[PET-OMAD-S (machine-learned potential)] tetragonal Ag2MgS4Si (space group I-42m, #121): formation enthalpy = -0.66 eV atom⁻¹
[DFT-r2SCAN] orthorhombic MoN2Ti2V (space group Imm2, #44): formation enthalpy = -1.04 eV atom⁻¹
[optB88-vdW] orthorhombic At3BrN4Zr4 (space group Fmm2, #42) (remark: doubtful: it includes the strain energy of another functional's geometry): formation enthalpy = -1.70 eV atom⁻¹
[SCAN] cubic GaLu3N (space group Pm-3m, #221): formation enthalpy = -1.10 eV atom⁻¹
[DFT-PBEsol] tetragonal AuCu2Zn (space group I-4m2, #119): formation enthalpy = -0.13 eV atom⁻¹
[GAM] rhombohedral BaBi2S4 (space group R-3m, #166) (remark: doubtful: it includes the strain energy of another functional's geometry): formation enthalpy = -0.65 eV atom⁻¹
[PET-MAD-S 1.6 (machine-learned potential)] orthorhombic Hf2N2TiZr (space group Amm2, #38): formation enthalpy = -1.38 eV atom⁻¹
[DFT-HSE06] tetragonal BrClF2RbSc (space group I4/mmm, #139): formation enthalpy = -3.03 eV atom⁻¹
[r2SCAN-L] trigonal HfSi2Ti3 (space group P-3m1, #164) (remark: doubtful: it includes the strain energy of another functional's geometry): formation enthalpy = -0.54 eV atom⁻¹
[MACE-MPA-0 (machine-learned potential)] monoclinic HfN2O4TiY2 (space group C2, #5): formation enthalpy = -2.84 eV atom⁻¹
[r2SCAN+SOC] monoclinic AlGa2V3Zn6 (space group C2/m, #12): formation enthalpy = -0.18 eV atom⁻¹
[vdW-DF-cx] Sr2TlInBrCl5 (space group P1): formation enthalpy = -2.08 eV atom⁻¹
[DFT-PBEsol] rhombohedral BiNaO6Sc2 (space group R3, #146): formation enthalpy = -2.37 eV atom⁻¹
[DFT-HSE06] orthorhombic AlTi5 (space group Cmmm, #65) (remark: doubtful: it includes the strain energy of another functional's geometry): formation enthalpy = -0.14 eV atom⁻¹
[DFT-HSE06] trigonal Mg2S5Se3Zn6 (space group P3m1, #156) (remark: doubtful: it includes the strain energy of another functional's geometry): formation enthalpy = -1.06 eV atom⁻¹
[DFT-r2SCAN] orthorhombic Al2CuPd4Zn (space group Cmmm, #65): formation enthalpy = -0.69 eV atom⁻¹
[DFT-PBEsol] BaCd3Te4 (space group Cmmm): formation enthalpy = -0.56 eV atom⁻¹
[vdW-DF] trigonal C6HfSn2Ti3 (space group P3m1, #156) (remark: doubtful: it includes the strain energy of another functional's geometry): formation enthalpy = 0.05 eV atom⁻¹
[DFT-PBEsol] ScFeGa5 (space group P4/mmm): formation enthalpy = -0.44 eV atom⁻¹
[DFT-PBEsol] rhombohedral AlLuO6Sc2 (space group R3, #146): formation enthalpy = -3.41 eV atom⁻¹
[r2SCAN+rVV10] monoclinic Br5CaClPb2 (space group Cm, #8): formation enthalpy = -1.71 eV atom⁻¹
[DFT-HSE06] BeHgZnTe3 (space group Imm2): formation enthalpy = -0.42 eV atom⁻¹
[optB88-vdW] hexagonal AlMg2Zn (space group P63/mmc, #194) (remark: doubtful: it includes the strain energy of another functional's geometry): formation enthalpy = 0.00 eV atom⁻¹
[SevenNet-0 (machine-learned potential)] tetragonal InMg3N3 (space group P4/mmm, #123): formation enthalpy = -0.33 eV atom⁻¹